Simulation summary

[rev-vdW-DF2] orthorhombic Ag2CaGeS4 in I222, #23, (100) slab, 13.5 Å thick film (remark: doubtful: it includes the strain energy of another functional's geometry): surface energy = 0.37 J/m²
[r2SCAN] monoclinic MgPbSe2 in C2/m, #12, (100) slab, 10.1 Å thick film: surface energy = 0.70 J/m²
[PBEsol] orthorhombic Cl2SiSr3 in Immm, #71, (100) slab, 12.2 Å thick film: surface energy = 0.44 J/m²
[PBEsol] tetragonal Ga2HfY2 in P4/mbm, #127, (100) slab, 7.3 Å thick film: surface energy = 1.71 J/m²
[r2SCAN+D3(BJ)] HfNbIn in I4mm, (110) surface, 17.5 Å film: surface energy = 2.10 J/m²
[LDA] tetragonal Rh4Sc5Zr in P4/mmm, #123, (110) slab, 9.0 Å thick film (remark: doubtful: it includes the strain energy of another functional's geometry): surface energy = 1.87 J/m²
[r2SCAN] monoclinic Fe3NiPt2 in C2/m, #12, (100) slab, 6.4 Å thick film: surface energy = 1.52 J/m²
[r2SCAN] tetragonal IrO4Ru in I4_1md, #109, (110) slab, 4.5 Å thick film: surface energy = 2.06 J/m²